First-principles data

compound	symmetry	case	theory	remark	result
Zr-doped monoclinic HfO2 (P21/c, 75% of cation sites) with the dopants successively filling adjacent cation planes perpendicular to the a axis of the polar phase	-	no external stress, supercell composition Zr24Hf8O64	r²SCAN+rVV10	-	mean BEC of Zr 5.29 e; mean BEC of Hf 5.19 e; mean BEC of O -2.63 e
gaseous Cu(C2H4)⁻	-	singlet, in loosely held pieces, anion of: (ethylene)copper	ωB97X-D3(BJ)	-	E_ZPE 1.404 eV; lowest harmonic frequency 23 cm^-1; highest harmonic vibrational frequency 3234 cm^-1
the reactant complex of the gas-phase abstraction Ru(C2H5)Cp(CO)2 + CH3 → Ru(CH3CH)Cp(CO)2 + CH4	-	doublet	ωB97M-V//ωB97X-D3(BJ)	not checked against measurements	enthalpy minus the summed enthalpies of the isolated reactants, all at 298 K -2.1 kJ/mol
Zn+Mo co-substituted AlN in the zinc blende structure (cation site fractions: Zn 6.25%, Mo 2.08%)	-	fully relaxed, single Al44Zn3MoN48 SQS	r²SCAN+rVV10	not checked against measurements	relative energy (wurtzite phase = 0) 28.7 meV per formula unit
amorphous Si2N2O with 1.7 NH2, 3.4 OH and 3.4 NH per nm²	-	reaction N-H* + AsH3 → N-AsH2* + H2, 1.18 nm² cell, gas at 10 Pa	transition-state theory on optB88-vdW//r²SCAN+rVV10	r2SCAN+rVV10 missed its lab check on sticking probabilities; its edge-sharing tetrahedra may be unusually reactive; one patch of a glass that a learned potential made; the slab has a lower form; with estimated vibrations	log10 of the net turnover frequency in s⁻¹ at 150 °C, neglecting competing reactions -20.7; log10 of the net turnover frequency in s⁻¹ at 250 °C, neglecting competing reactions -16.6; log10 of the net turnover frequency in s⁻¹ at 350 °C, neglecting competing reactions -13.7; log10 of the net turnover frequency in s⁻¹ at 450 °C, neglecting competing reactions -11.7
elementary step CF3C(O)CCO* + * → CC(CF3)O* + CO* on Ir(211)	-	-	harmonic transition-state theory on r²SCAN+rVV10//rev-vdW-DF2	the same calculation in rev-vdW-DF2 missed its lab check on barriers	log₁₀ of the forward rate constant k_f (s⁻¹) at 200 °C 6.7; log₁₀ of the forward rate constant k_f (s⁻¹) at 300 °C 8.0; log₁₀ of the forward rate constant k_f (s⁻¹) at 400 °C 8.9; log10 of the site-normalized backward rate constant in s⁻¹ at unit coverages, 300 °C -6.0
gaseous [AlI3]2	-	name: aluminium triiodide dimer	binary-encounter-Bethe (BEB) theory on Hartree-Fock orbitals with an ωB97M-V threshold	not checked against measurements	total electron ionization cross section at 70 eV 33.8 Å²; total electron ionization cross section at 100 eV 30.7 Å²; total electron ionization cross section at 200 eV 22.2 Å²; total electron ionization cross section at 500 eV 12.1 Å²; total electron ionization cross section at 1000 eV 7.09 Å²
one Hf atom on free-standing graphene with a Stone-Wales defect	-	where it lands, in a periodic sheet of 72 atoms	r²SCAN+rVV10	-	work function Φ from the vacuum level on the atom's side 3.53 eV
GaN (gallium nitride)	P63mc	ordered alloy formed by replacing 1 out of every 8 Ga atoms with Fe, B4 parent lattice, cell formula Ga7FeN8, cell symmetry P3m1, total charge 0, tensile axis [0001], uniaxial stress conditions	RPBE	-	true stress in tension at 1% strain 2.86 GPa; true stress in tension at 2.5% strain 7.13 GPa; true stress in tension at 5% strain 13.8 GPa; true stress in tension at 7.5% strain 19.6 GPa; true stress in tension at 10% strain 23.9 GPa; true stress in tension at 12.5% strain 25.9 GPa
the reaction Ti(C6H6)2* → Ti(C6H6)* + C6H6* on Si-terminated TiSi(210) (axes b < c < a)	-	-	rev-vdW-DF2	this method puts whole depositions too far uphill	energy change of the surface reaction, each species adsorbed on its own -0.76 eV
single Y atom on freestanding 1H-phase WS2 monolayer with both S atoms removed from each of two neighbouring columns	-	-	r²SCAN+rVV10	this method missed its lab check; a lower state that displaces an atom of the sheet isn't counted	E_bind at the most favourable binding site, free-atom reference, positive when bound 5.60 eV; most favourable site energy per Y atom relative to bulk Y -1.26 eV; relative energy of the deepest site (zero: adatom on pristine sheet) -3.62 eV
gas-phase reaction MoO2(tBu-amd)2 + NH3 → MoO2(NH2)(tBu-amd) + HtBu-amd	-	tBu-amd: N,N'-di-tert-butylacetamidinato	ωB97M-V//PBE0-D3(BJ)	not checked against measurements; the barrier from the reactants' complex may be much higher	enthalpy of activation at 298 K (one step, relative to separated reactants) 80.1 kJ/mol; single-step activation free energy from separated reactants at 298 K and 1 bar 132 kJ/mol; single-step activation free energy from separated reactants at 500 K and 1 bar 166 kJ/mol; single-step activation free energy from separated reactants at 700 K and 1 bar 200 kJ/mol